Computed values

Within LAK on r2SCAN geometries, an In atom (neighbours O at 2.06, 2.07, 2.12, 2.19 and 2.19 Å; nearest metal Ga at 2.90 Å; 4.53 Å from the defect) at an O vacancy (charge +1; the missing O was bonded to 2 In and 1 Ga; nearest metals Ga at 1.7 Å, In at 2.0 Å, In at 2.3 Å, Ga at 3.3 Å and Zn at 3.8 Å) in low-density amorphous InGaZnO4 (4.75 g/cm³) (remark: not checked against measurements; a learned potential made the glass; the isotropic part lacks core polarization; this form is never the stable one in HSE06) is found to have an isotropic hyperfine interaction with the indium-115 nucleus of 46.9 MHz, an A_min(¹¹⁵In) (hyperfine principal value of smallest magnitude) of 45.3 MHz, a ¹¹⁵In A-tensor principal value (middle by absolute value) of 45.4 MHz and a largest-magnitude principal value of the ¹¹⁵In hyperfine tensor of 50.1 MHz.